First-principles data

- amorphous 1:2:1 indium-gallium-zinc oxide, O atom (bonded to 1 In, 2 Ga and 1 Zn; 2.51 Å from the defect) at an O vacancy holding one H (charge -1; as H on metal; the missing O was bonded to 1 Ga and 3 Zn; nearest metals Zn at 1.7 Å, Zn at 1.8 Å, Zn at 2.3 Å, Ga at 2.8 Å and In at 3.5 Å): DFT (r2SCAN) (remark: such values missed their lab check; a learned potential made the glass; metals trap two of the electrons, and in HSE06 such forms are almost never as stable as charge +1; the sign means little, as η is near 1) ¹⁷O quadrupole coupling constant (C_Q) 2.38 MHz, ηQ 0.92